Formula  Space group  System  Method  Remark  Result
an extra In atom in amorphous Zr2Al2O7  -  charge +1, mean over cells' lowest sites  r2SCAN meta-GGA  a learned potential made the glass  Bader charge of In 0.95 e; net spin moment 0.0 Bohr magnetons
4H-SiC  #186  (Mg_Si + C_i) complex, on the quasi-cubic site of Si, net spin 0 μB at charge +2 and 1 μB at charge +1, in a metastable form at charge +2  HSE06 hybrid DFT  it has rearranged away from the named sites; the same atoms are lower as another defect  mass-weighted displacement ΔQ between charge states +2 and +1 1.05 amu^½ Å; largest shift in atomic position between the relaxed +2 and +1 charge states 0.12 Å
Si(100)-(2×1) with a monolayer of hydrogen (one H on every dimerized Si)  -  reaction Si-H* + Al(OMe)3 → Si-Al(OMe)2* + MeOH (ligand exchange on a hydrogen-ended surface), 1.18 nm² cell  HSE06-D3(BJ)//r²SCAN+rVV10  not checked against measurements  transition-state energy above the adsorbed reactants 0.90 eV; transition state energy E_TS referenced to the non-interacting reactants 0.21 eV; back-reaction barrier from the surface-bound products 1.00 eV; overall E_a (max. rise from any state to a later state, incl. desorption) 1.17 eV
single Pd adatom on one-layer WSe2  -  -  transition-state theory on PBEsol with r²SCAN+rVV10's prefactor  the same calculation in r2SCAN+rVV10 missed its lab check on barriers  hop frequency per pathway in the easiest direction at 25 °C 310000 s⁻¹; hop frequency per pathway in the easiest direction at 100 °C 8.7e+06 s⁻¹; hop frequency per pathway in the easiest direction at 250 °C 3.8e+08 s⁻¹; hop frequency per pathway in the easiest direction at 400 °C 3.1e+09 s⁻¹